Task: estimate the PBEsol result for CaLa4N4(101) in I4/m (8.9 Å thin film).
Answer: density of states within about 0.2 eV of the Fermi energy 0.610 states/eV per atom

Task: estimate the LDA result for AlCuGe in F-43m.
Answer: density of states within about 0.2 eV of the Fermi energy 0.263 states/eV per atom and ⟨vF⟩ 9.986 10⁵ m/s

Task: estimate the LDA result for a (100)-oriented slab of Pt8Ti (about 8 Å thick, with palladium in place of the outermost platinum).
Answer: density of states within about 0.2 eV of the Fermi energy 1.120 states/eV per atom

Task: estimate the r²SCAN result for a (100)-oriented slab of Fe4Ni5Pd4 (roughly 9 angstroms thick, using the ordered phase's crystallographic axes, outermost iron atoms replaced by platinum).
Answer: density of states within about 0.2 eV of the Fermi energy 0.705 states/eV per atom, spin polarisation of the electronic states near the Fermi level -63.82 % and largest local magnetic moment (spin contribution) 3.414 Bohr magnetons

Task: estimate the r²SCAN+D3(BJ)-ATM result for Ag2InSSe2(010) in Cc (18.7 Å thin film).
Answer: density of states within about 0.2 eV of the Fermi energy 0.630 states/eV per atom

Q: What does rev-vdW-DF2 give for a sheet of MnS2 in R-3m (2 layers)?
A: The density of states within about 0.2 eV of the Fermi energy is 0.428 states/eV per atom, the spin polarisation of the electronic states near the Fermi level is -20.82 % and the largest local magnetic moment (spin contribution) is 2.704 Bohr magnetons.

Task: estimate the rMS-RPBEl result for Mg2RhZr in P4mm.
Answer: density of states within about 0.2 eV of the Fermi energy 0.747 states/eV per atom and ⟨vF⟩ 2.649 10⁵ m/s

Task: estimate the LDA (VWN) result for a sheet of Sn2Se3 in R-3m (1 layer).
Answer: density of states within about 0.2 eV of the Fermi energy 0.433 states/eV per atom

Task: estimate the r²SCAN+rVV10 result for HfNiSi2Ta(010) in C2/m (5.7 Å thin film).
Answer: density of states within about 0.2 eV of the Fermi energy 0.762 states/eV per atom

Task: estimate the r²SCAN result for the (11-20) surface of V2S3 in R-3c (8.4 Å film) (remark: doubtful: the cells may be in different spin or electronic states, so their differences needn't come from the stated change).
Answer: density of states within about 0.2 eV of the Fermi energy 0.351 states/eV per atom

Task: estimate the HSE12 result for Al2InPd8(100) in C2/m (19.3 Å thin film).
Answer: density of states within about 0.2 eV of the Fermi energy 0.277 states/eV per atom

Task: estimate the HSE06 result for CuLaNiY(010) in Amm2 (3.8 Å thin film).
Answer: density of states within about 0.2 eV of the Fermi energy 0.712 states/eV per atom

Q: What does PBEsol give for a (110)-oriented slab of AlNbRh2 (about 8 Å thick, with tin in place of the outermost aluminum)?
A: The density of states within about 0.2 eV of the Fermi energy is 0.737 states/eV per atom.

Q: What does HSE06 give for Hf2GeN in P63/mmc?
A: The density of states within about 0.2 eV of the Fermi energy is 0.286 states/eV per atom.

Task: estimate the rMS-RPBEl result for a (001) film of Ni4S (about 10 Å thick).
Answer: density of states within about 0.2 eV of the Fermi energy 1.123 states/eV per atom

Q: What does WC give for the (0001) surface of W3Mo2 in R-3m (9.1 Å film)?
A: The density of states within about 0.2 eV of the Fermi energy is 0.689 states/eV per atom.

Task: estimate the optPBE-vdW result for the (010) surface of BaCu2Ga5 in Immm (17.7 Å film).
Answer: density of states within about 0.2 eV of the Fermi energy 0.347 states/eV per atom

Task: estimate the PBEsol result for scandium nickel borocarbide(100) in I4/mmm (8.4 Å thin film).
Answer: density of states within about 0.2 eV of the Fermi energy 0.570 states/eV per atom

Task: estimate the r²SCAN result for Al4Pt2RhRu in P4mm.
Answer: density of states within about 0.2 eV of the Fermi energy 0.256 states/eV per atom

Task: estimate the PBEsol result for AlCo2Mn in Fm-3m.
Answer: density of states within about 0.2 eV of the Fermi energy 0.521 states/eV per atom, ⟨vF⟩ 1.531 10⁵ m/s and largest local magnetic moment (spin contribution) 2.589 Bohr magnetons

Task: estimate the HSE12 result for Mo4NbTa2Ti(11-20) in R-3m (11.3 Å thin film).
Answer: density of states within about 0.2 eV of the Fermi energy 0.597 states/eV per atom

Q: What does HISS give for MoTa5(110) in P4/mmm (9.2 Å thin film)?
A: The density of states within about 0.2 eV of the Fermi energy is 0.805 states/eV per atom.

Q: What does HISS give for Ba3Ge4 in Immm?
A: The density of states within about 0.2 eV of the Fermi energy is 0.389 states/eV per atom.

Q: What does r²SCAN+SOC give for Y2Pt2Sn in P4/mbm?
A: The density of states within about 0.2 eV of the Fermi energy is 0.457 states/eV per atom.

Q: What does r²SCAN give for the (001) surface of Ti5MnIr6 in P2/m (13.2 Å film) (remark: not the ground state)?
A: The density of states within about 0.2 eV of the Fermi energy is 0.529 states/eV per atom, the spin polarisation of the electronic states near the Fermi level is -14.81 % and the largest local magnetic moment (spin contribution) is 3.859 Bohr magnetons.

Q: What does r²SCAN give for ordered In0.8Ga0.2Te0.6Se0.4(010) in R3m (4.2 Å thin film) (remark: doubtful)?
A: The density of states within about 0.2 eV of the Fermi energy is 0.038 states/eV per atom.

Task: estimate the HISS+SOC result for a (101)-oriented slab of Au4Rh (slab thickness ca. 10 Å, Miller indices {531} in the underlying cubic lattice, Pt substitution at the outermost Au positions) (remark: doubtful).
Answer: density of states within about 0.2 eV of the Fermi energy 0.344 states/eV per atom

Q: What does PBEsol give for a (10-10)-oriented slab of GaSc3 (about 11 Å thick, with magnesium in place of the outermost scandium)?
A: The density of states within about 0.2 eV of the Fermi energy is 1.105 states/eV per atom.

Task: estimate the r²SCAN result for Ga2NTi3(001) in P4132 (10.2 Å thin film).
Answer: density of states within about 0.2 eV of the Fermi energy 0.669 states/eV per atom

Q: What does r²SCAN give for FeMgSc2(110) in P4/mmm (11.0 Å thin film)?
A: The density of states within about 0.2 eV of the Fermi energy is 0.929 states/eV per atom.

Task: estimate the r²SCAN result for CoInSc2(110) in P4/mmm (4.5 Å thin film).
Answer: density of states within about 0.2 eV of the Fermi energy 0.571 states/eV per atom, spin polarisation of the electronic states near the Fermi level 45.78 % and largest local magnetic moment (spin contribution) 1.418 Bohr magnetons

Task: estimate the HSE06 result for BNU(100) in Cmcm (5.3 Å thin film).
Answer: density of states within about 0.2 eV of the Fermi energy 0.447 states/eV per atom